First-principles data

Compound	Symmetry	Method	Remark	Formation energy [eV per atom]	measured
K5CuSbAs	R3m	r²SCAN	-	-0.47	-
YCuIn5	P4/mmm	GGA-PBEsol	-	-0.26	-
ScRuCoP2	I-4m2	MS1	-	-0.90	-
TiIrPt	P6_3/mmc	DFT-LDA	-	-0.79	-
InAl3N2As2	P3m1	DFT-LDA	-	-0.52	-
Cd3SeTe2	Imm2	GGA-PBEsol	-	-0.44	-
ordered Mg0.5Cd0.5O	R-3m	DFT-LDA	doubtful: it includes the strain energy of another functional's geometry	-2.10	-
Zn2ZrO4	Fd-3m	GGA-PBEsol	-	-2.20	-
CdHg2In3Sb3Te3	Cm	GGA-PBEsol	-	-0.15	-
BP	P6_3/mmc	GGA-PBEsol	-	0.67	BP (cubic, F-43m): formation enthalpy = -27.6 kcal/mol (298 K)
TiWSi2	Pmn2_1	HSE	doubtful: it includes the strain energy of another functional's geometry	-0.41	-
Ni4HgSb	C2/m	AM05	doubtful: it includes the strain energy of another functional's geometry	0.03	-